At the rev-vdW-DF2 level, the reaction Ti(N(CH3)2)2Cl* → Ti(N(CH3)2)2* + Cl* on Si-terminated C54-TiSi2(111) shows a Ti-Cl distance in the transition state (breaking bond) of 3.32 Å, a magnitude of the transition state's imaginary frequency (rigid slab) of 47 cm-1, a net Bader charge on the adsorbate in the transition state of -0.37 e and a zero-point correction to the forward barrier of -0.04 eV.
At the rev-vdW-DF2 level, the reaction of adsorbed TiCl4 with adsorbed AlI2 to give adsorbed AlClI2 and adsorbed TiCl3 on Al-terminated γ-TiAl(110) (remark: further bonds break past the saddle) shows a Ti-Cl distance in the transition state (breaking bond) of 3.90 Å, a Cl-Al distance in the transition state (forming bond) of 2.22 Å, a magnitude of the transition state's imaginary frequency (rigid slab) of 15 cm-1, a net Bader charge on the adsorbate in the transition state of -2.19 e and a zero-point correction to the forward barrier of -0.02 eV.